Computed values

crystal	space group	method	remark	enthalpy of formation [eV per atom]
CsRbThPbS4	P2/m	r2SCAN	-	-1.66
hexagonal Ni5In	P-62m, No. 189	PBEsol	-	-0.01
ScAlN2	R3m	TM	-	-1.41
A15 V3Pd	Pm-3n, No. 223	PET-OMAD-S (machine-learned potential)	-	-0.17
Ti4WCo3	P4/mmm	r²SCAN+rVV10	doubtful: a missing or small moment may come from starting with too little spin, or none	-0.20
Pb3CdSe4	C2/m	AM05	doubtful: it includes the strain energy of another functional's geometry	-0.51
CuAu2SbSe4	I-4	HSE06	-	-0.09
orthorhombic BaTl2Te4	Cccm, No. 66	r²SCAN+SOC	doubtful: it includes the strain energy of another functional's geometry	-0.73
Y2AgAl7	P-4m2	r²SCAN+SOC	doubtful: it includes the strain energy of another functional's geometry	-0.33
Pt5SiAs	P4/mmm	MACE-MPA-0 (machine-learned potential)	-	-0.27
tetragonal BaRuIrGe2	I-4m2, No. 119	SevenNet-0 (machine-learned potential)	-	-0.60
hexagonal ScZn2Al3	P6/mmm, No. 191	PBEsol	-	-0.12